According to DFT-HSE06, monoclinic scandium niobium oxide (ScNbO4) (space group P21/c) has a magnetic moment of 0.00 Bohr magnetons per atom. According to r2SCAN+D4, trigonal bismuth aluminum telluride (BiAl2Te3) (space group P-3m1) has a magnetic moment of 0.00 Bohr magnetons per atom. At the r2SCAN+rVV10 level, rhombohedral MgZnTeSe (space group R3m) shows a magnetic moment of 0.00 Bohr magnetons per atom. According to DFT-HSE06, CaPtO3 (space group Cmcm) has a magnetic moment of 0.00 Bohr magnetons per atom. At the DFT-r2SCAN level, marcasite FeTe2 shows a magnetic moment of 0.00 Bohr magnetons per atom. According to DFT-r2SCAN, rhombohedral Li3SnSb3Te7 (space group R3) has a magnetic moment of 0.00 Bohr magnetons per atom. According to r2SCAN+rVV10, tetragonal magnesium mercury cadmium sulfide (MgHgCd2S4) (space group I-42m) has a magnetic moment of 0.00 Bohr magnetons per atom. At the DFT-r2SCAN level, chalcopyrite CuAlS2 (space group I-42d) shows a magnetic moment of 0.00 Bohr magnetons per atom. At the r2SCAN+rVV10 level, tetragonal ZrP2O6S (space group I-42d) shows a magnetic moment of 0.00 Bohr magnetons per atom. At the DFT-r2SCAN level, trigonal Ca3YMg2C6P4 (space group P3m1) shows a magnetic moment of 0.00 Bohr magnetons per atom. According to r2SCAN+rVV10, monoclinic BeZn3Al4Sb4Te4 (space group Pm) has a magnetic moment of 0.00 Bohr magnetons per atom. At the r2SCAN+rVV10 level, Ta9IrSb2 (space group P42/mmc) shows a magnetic moment of 0.00 Bohr magnetons per atom.